Computed values

compound	space group	method	result
monoclinic NbTe4Br	C2/c, No. 15	G0W0 with spin-orbit coupling	calculated E_gap 0.63 eV
tetragonal W3P	I-42m, No. 121	r2SCAN meta-GGA	mass density 16.63 g/cm^3; ΔE vs. competing phases 104 meV per atom; atomisation energy per atom 6.93 eV per atom; density of states at the Fermi level 0.57 per eV per atom